## Ba₃Al₂F₁₂ (Pnnm, No. 58), Hᵢ defect
r²SCAN with HSE06 band edges results
(1+/1−) charge transition level above the VBM: 6.15 eV
(1+/1−) charge transition level below the CBM: 3.07 eV

## Ca4Bi2O (I4/mmm), Bi on O's site
r²SCAN+rVV10 with HSE06 band edges results
(0/1−) charge transition level above the VBM: 1.04 eV
(0/1−) charge transition level below the CBM: 0.39 eV

## ZnO, (v_O + v_Zn) complex
PBE0 results
(2+/1+) charge transition level above the VBM: 0.40 eV
(1+/0) charge transition level above the VBM: 0.81 eV

## K₄ZnAs₂ (R-3m, No. 166), Asᵢ defect
DD-RSH-CAM results
remark: further charges may be stable
(1+/0) charge transition level above the VBM: 0.74 eV
(1+/0) charge transition level below the CBM: 1.33 eV
(0/1−) charge transition level above the VBM: 1.83 eV
(0/1−) charge transition level below the CBM: 0.24 eV

## tetragonal BaTiO3 (P4mm), O vacancy, site 1b at 0.5 0.5 0.04
DFT-HSE06 results
remark: further charges may be stable; By its imaginary polar vibration the perfect crystal would distort at 0 K, and these numbers are for the undistorted form
(2+/1+) charge transition level above the VBM: 3.07 eV
(2+/1+) charge transition level below the CBM: 0.28 eV

## InSb, Zr_In defect
DD-RSH-CAM results
remark: further charges may be stable
(1+/0) charge transition level above the VBM: 0.40 eV
(1+/0) charge transition level below the CBM: 0.00 eV

## ordered Cd₀.₅Zn₀.₅S (Pna2₁, No. 33), Al_Zn defect
DFT-HSE06 results
(1+/0) charge transition level above the VBM: 2.65 eV
(1+/0) charge transition level below the CBM: 0.03 eV

## Ag2HgGeTe2S2 (C2), Hg vacancy
DD-RSH-CAM results
remark: further charges may be stable
(0/2−) charge transition level above the VBM: 0.70 eV
(0/2−) charge transition level below the CBM: 0.31 eV

## ScInO3 (R-3), O vacancy
DFT-HSE06 results
remark: further charges may be stable
(2+/1+) charge transition level above the VBM: 2.84 eV
(2+/1+) charge transition level below the CBM: 2.04 eV
(1+/0) charge transition level above the VBM: 2.87 eV
(1+/0) charge transition level below the CBM: 2.01 eV

## wurtz-stannite Li₂CdSiS₄, v_Cd defect
r²SCAN with HSE06 band edges results
remark: further charges may be stable
(2+/0) charge transition level above the VBM: 0.86 eV
(2+/0) charge transition level below the CBM: 3.00 eV
(1−/2−) charge transition level above the VBM: 1.80 eV
(1−/2−) charge transition level below the CBM: 2.06 eV

## Li₃BN₂ (P2₁/c, No. 14), v_Li defect, site 4e at 0.25 0.51 0.12
r²SCAN with HSE06 band edges results
remark: further charges may be stable
(0/1−) charge transition level above the VBM: 0.91 eV
(0/1−) charge transition level below the CBM: 3.80 eV

## KPt2S3 (R-3m), interstitial H
r²SCAN with HSE06 band edges results
(1+/0) charge transition level above the VBM: 1.02 eV
(1+/0) charge transition level below the CBM: 1.10 eV
(0/1−) charge transition level above the VBM: 1.60 eV
(0/1−) charge transition level below the CBM: 0.51 eV

## LaYZn2As2O2 (P4mm), Se on As's site, site 1a at 0 0 0.46
DFT-HSE06 results
(1+/0) charge transition level above the VBM: 1.57 eV
(1+/0) charge transition level below the CBM: 0.00 eV

## β-SnS (Cmcm, No. 63), F_S defect
DFT-HSE06 results
remark: By its imaginary polar vibration the perfect crystal would distort at 0 K, and these numbers are for the undistorted form
(1+/0) charge transition level above the VBM: 0.57 eV
(1+/0) charge transition level below the CBM: 0.00 eV

## wurtzite BeO (P6₃mc, No. 186), B_Be defect
PBE0 results
(1+/1−) charge transition level above the VBM: 7.81 eV
(1−/3−) charge transition level above the VBM: 8.79 eV

## spinel ZnIn₂O₄ (Fd-3m, No. 227), N_O defect
r²SCAN with HSE06 band edges results
(1+/0) charge transition level above the VBM: 1.31 eV
(1+/0) charge transition level below the CBM: 1.64 eV
(0/1−) charge transition level above the VBM: 2.06 eV
(0/1−) charge transition level below the CBM: 0.89 eV

## ordered Ba₀.₂₅Sr₀.₇₅O (Cmmm, No. 65), K_Ba defect
r²SCAN with HSE06 band edges results
remark: further charges may be stable
(0/1−) charge transition level above the VBM: 0.65 eV
(0/1−) charge transition level below the CBM: 3.52 eV

## Hg3BeTe4 (I-42m), Te vacancy
DD-RSH-CAM results
remark: further charges may be stable
(2+/0) charge transition level above the VBM: 0.42 eV
(2+/0) charge transition level below the CBM: 0.62 eV
(0/2−) charge transition level above the VBM: 0.95 eV
(0/2−) charge transition level below the CBM: 0.09 eV

## Cd3BeS4 (I-42m), F on S's site
r²SCAN with HSE06 band edges results
remark: further charges may be stable
(1+/1−) charge transition level above the VBM: 1.92 eV
(1+/1−) charge transition level below the CBM: 0.79 eV

## double perovskite Sr₂ScTaO₆ (P2₁/c, No. 14), Mg_Sc defect
r²SCAN with HSE06 band edges results
remark: further charges may be stable
(0/1−) charge transition level above the VBM: 0.84 eV
(0/1−) charge transition level below the CBM: 4.25 eV

## ordered ZnTe₀.₁₂₅Se₀.₈₇₅ (F-43m, No. 216), Hᵢ defect
DFT-HSE06 results
(1+/1−) charge transition level above the VBM: 1.43 eV
(1+/1−) charge transition level below the CBM: 0.65 eV

## BaCuScTe2Se (Cmcm), La on Ba's site
r²SCAN+rVV10 with HSE06 band edges results
remark: further charges may be stable
(1+/0) charge transition level above the VBM: 1.00 eV
(1+/0) charge transition level below the CBM: 0.02 eV

## Ra₂B₅O₉I (Pnn2, No. 34), v_B defect, site 4c at 0.26 0.99 0.13
DFT-HSE06 results
remark: further charges may be stable
(2+/1+) charge transition level above the VBM: 0.45 eV
(2+/1+) charge transition level below the CBM: 4.90 eV
(1+/1−) charge transition level above the VBM: 1.70 eV
(1+/1−) charge transition level below the CBM: 3.64 eV
(1−/3−) charge transition level above the VBM: 3.07 eV
(1−/3−) charge transition level below the CBM: 2.28 eV

## LiCa₂C₃H (P4/mbm, No. 127), B_C defect, site 2d at 0 0.5 0
r²SCAN with HSE06 band edges results
remark: further charges may be stable
(0/1−) charge transition level above the VBM: 0.10 eV
(0/1−) charge transition level below the CBM: 1.90 eV

## AgNO3 (R3c), F on O's site
DFT-HSE06 results
remark: further charges may be stable
(1+/1−) charge transition level above the VBM: 1.29 eV
(1+/1−) charge transition level below the CBM: 2.29 eV

## Ga₂Te₃ (Cc, No. 9), Sn_Ga defect, site 4a at 0.03 0.25 0.5
r²SCAN+rVV10 with HSE06 band edges results
(1+/0) charge transition level above the VBM: 0.76 eV
(1+/0) charge transition level below the CBM: 0.59 eV
(0/1−) charge transition level above the VBM: 0.82 eV
(0/1−) charge transition level below the CBM: 0.53 eV

## rhombohedral B4C (R-3m), C vacancy, site 3a at 0 0 0
DFT-HSE06 results
(0/1−) charge transition level above the VBM: 1.59 eV
(0/1−) charge transition level below the CBM: 0.94 eV
(1−/2−) charge transition level above the VBM: 2.40 eV
(1−/2−) charge transition level below the CBM: 0.13 eV

## ZrO₂ (Pca2₁, No. 29), Ni_Zr defect
DFT-HSE06 results
(3−/4−) charge transition level above the VBM: 5.43 eV
(3−/4−) charge transition level below the CBM: 0.08 eV

## CaCN₂ (R-3m, No. 166), Si_N defect
r²SCAN with HSE06 band edges results
remark: further charges may be stable
(3+/1+) charge transition level above the VBM: 1.47 eV
(3+/1+) charge transition level below the CBM: 3.35 eV
(0/1−) charge transition level above the VBM: 2.94 eV
(0/1−) charge transition level below the CBM: 1.88 eV

## monoclinic HfO₂, (N_O + v_O) complex
DFT-r2SCAN results
remark: at or just beyond a band edge in HSE06
(2−/3−) charge transition level above the VBM: 4.95 eV

## Cu₂WO₄ (P-1, No. 2), N_O defect, site 2i at 0.13 0.66 0.6
DFT-HSE06 results
remark: further charges may be stable
(0/1−) charge transition level above the VBM: 0.62 eV
(0/1−) charge transition level below the CBM: 1.72 eV

## hexagonal Y₂O₃ (P-3m1, No. 164), Yᵢ defect
DFT-HSE06 results
(3+/2+) charge transition level above the VBM: 4.45 eV
(3+/2+) charge transition level below the CBM: 1.30 eV
(2+/1+) charge transition level above the VBM: 4.58 eV
(2+/1+) charge transition level below the CBM: 1.17 eV
(1+/0) charge transition level above the VBM: 5.17 eV
(1+/0) charge transition level below the CBM: 0.58 eV